Computed values

Compound & Symmetry & Case & Method & Result \\
\hline
SrMg2Al2 & I4/mmm & on the lattice of SrMg2In2 & r²SCAN & density of states within about 0.2 eV of the Fermi energy 0.468 states/eV per atom \\
Rh$_{2}$PdZn$_{3}$ & P4/mmm & - & LDA & density of states within about 0.2 eV of the Fermi energy 0.426 states/eV per atom \\
Y3ScCu4 & P4/mmm & on the lattice of Y3ScIr4 & HSE06 & density of states within about 0.2 eV of the Fermi energy 0.504 states/eV per atom \\
Sc$_{4}$AuAg$_{3}$ & P4/mmm & - & LDA & density of states within about 0.2 eV of the Fermi energy 0.834 states/eV per atom \\
Sc$_{2}$HfIr$_{2}$ & P-3m1 & - & BLYP & density of states within about 0.2 eV of the Fermi energy 0.618 states/eV per atom \\
Au$_{2}$ZnSnTe$_{4}$ & I-42m & constrained to the Ag$_{2}$ZnSnTe$_{4}$ lattice & optB88-vdW & density of states within about 0.2 eV of the Fermi energy 0.206 states/eV per atom \\
CaAg2Ga & R-3m & - & LDA & density of states within about 0.2 eV of the Fermi energy 0.373 states/eV per atom; average Fermi velocity 8.444 10⁵ m/s \\
SrTiSb & I4/mmm & constrained to the SrScSb lattice & PBEsol+SOC & density of states within about 0.2 eV of the Fermi energy 0.962 states/eV per atom; maximum atom-resolved spin moment 1.275 Bohr magnetons; max. abs. orbital moment on a single atom 0.037 Bohr magnetons \\
LuNi$_{2}$B$_{2}$C & I4/mmm & uniaxial strain ε = +0.5% along [001] & LDA & density of states within about 0.2 eV of the Fermi energy 0.495 states/eV per atom; total energy per atom referenced to zero strain 0.146 meV per atom; applied uniaxial stress (σ > 0 for tension) 1.314 GPa \\
Hf$_{2}$V$_{2}$CN$_{2}$ & Imm2 & - & HISS & density of states within about 0.2 eV of the Fermi energy 0.149 states/eV per atom \\
Ga3AlN3As & P3m1 & - & mTASK & density of states within about 0.2 eV of the Fermi energy 0.072 states/eV per atom \\
Ti6SnSb2 & P-62m & - & HSE06 & density of states within about 0.2 eV of the Fermi energy 0.335 states/eV per atom \\